Simulation summary

| compound | space group | system | measured | functional | result |
|---|---|---|---|---|---|
| MgBe2Se3 | Cmc21 | temperature: 300 | - | Boltzmann equation in r²SCAN+rVV10 | average lattice thermal conductivity at 300 K from the Boltzmann transport equation with r2SCAN 19.54 W/(m K); r2SCAN BTE phonon thermal conductivity κph in the direction of poorest heat conduction at 300 K 18.18 W/(m K); ratio of κL in the most conductive direction to that in the least conductive at 300 K (Boltzmann transport, r²SCAN) 1.12; mean ratio of phonon line width to phonon frequency at 300 K (DFT-BTE, r2SCAN) 0.54 %; coherence fraction κC/(κP + κC) at 300 K from r2SCAN BTE calculations 0.67 % |
| LaCrTeO₆ | P3̄1c | - | - | r²SCAN+U | K0 147 GPa |
| NaHgIn₄ | Cmmm | - | - | the Boltzmann equation for a metal (r²SCAN, scaled by Ziman's formula, with PBEsol's spin-orbit correction) | phonon-limited resistivity at 77 K from the Ziman formula (r2SCAN, including any spin-orbit correction) 5.46 μΩ cm |
| LiBa₂Pd | R3m | - | - | r²SCAN+rVV10 | atomic volume 37.0 A^3/atom |
| Ca₃ZnO₄ | R3̄c | - | - | Boltzmann equation in r²SCAN | coherence fraction κC/(κP + κC) at 300 K from r2SCAN BTE calculations 41.31 %; ratio of κL in the most conductive direction to that in the least conductive at 300 K (Boltzmann transport, r²SCAN) 1.33; lattice thermal conductivity along the least conductive direction at 300 K (r2SCAN) 1.76 W/(m K); mean ratio of phonon line width to phonon frequency at 300 K (DFT-BTE, r2SCAN) 6.47 %; average lattice thermal conductivity at 300 K from the Boltzmann transport equation with r2SCAN 1.96 W/(m K) |
| Ba₄GaI₃ | C2/m | - | - | HSE06 | calculated VBM–CBM gap 0.00 eV |
| FeIn3Ti2O10 | P21 | - | - | Meep, on r²SCAN+U with the gap of HSE06 | ER of the wire-grid polarizer (WGP) at 248 nm 25.1 dB; 248 nm transmittance as a wire-grid polarizer 46 % |
| spinel ZnMn₂O₄ | - | - | - | HSE06 | magnetic moment 0.00 μ_B/atom |
| Nb3Ga2 | P4/mbm | (110) surface | - | r2SCAN | work function Φ 4.31 eV |
| alpha-Si3N4 | P31c | - | density = 3.19 g/cm³ (α), cohesive energy = 3993.2 kJ/mol (α) | r2SCAN | crystal density 3.19 g/cc; decomposition energy ΔEd (compound minus competing phases) -497 meV/atom; energy of cohesion 6.02 eV/atom |
| Ag3AsO4 | P-43n | - | - | r²SCAN with the gap of HSE06, with independent particles | k (film, λ = 248 nm) 0.34; film refractive index at 248 nm 2.22 |
| SrSiO3 | R-3m | temperature: 300 | - | Boltzmann equation in PET-MAD, on a structure that the potential relaxed and DFT didn't | average phonon thermal conductivity at 300 K from Boltzmann transport with an ML potential 6.28 W/(m K); largest principal value of the lattice thermal conductivity tensor at 300 K (machine learning interatomic potential, phonon BTE) 6.99 W/(m K); smallest principal value of the MLIP-based BTE lattice thermal conductivity tensor at 300 K 5.93 W/(m K); lattice thermal conductivity anisotropy ratio κ_max/κ_min at 300 K (BTE, machine-learned potential) 1.18; direction-averaged LTC in the isotopically pure limit at 300 K (MLP-based phonon BTE) 6.32 W/(m K); MLIP-BTE average phonon linewidth normalized by frequency at 300 K 2.04 % |